Q: What does r2SCAN meta-GGA give for Se-doped cubic BN (F-43m) with 3.12% of the N sites substituted (2.7×10²¹ cm⁻³) (without spin-orbit coupling, periodic arrangement of neutral dopant atoms, undoped bulk r2SCAN cell dimensions) (remark: not checked against measurements)?
A: The dopant-induced energy shift of the lowest-lying state split from the valence-band edge is -1.220 eV, the spectral weight w of the lowest-lying state split from the VB edge is 9 %, the doping-induced shift of the second-lowest sublevel of the split valence band edge is 0.153 eV and the spectral weight of the second-lowest VBM-derived level is 89 %.

Task: estimate the HSE06 hybrid DFT result for N on Ge's site next to Si on Ge's site in diamond-cubic Ge [Fd-3m] (at the measured lattice, charge 0, spin 1/2, about Cs symmetry, nucleus: Ge with 4 Ge at 2.44 to 2.45 Å, 2.44 Å from the atom with the most spin) (remark: the isotropic part lacks core polarization).
Answer: smallest-magnitude principal value of the ⁷³Ge hyperfine tensor -1.42 MHz, ⁷³Ge principal hyperfine coupling constant of intermediate magnitude -2.48 MHz and principal ⁷³Ge HFCC of greatest magnitude -7.30 MHz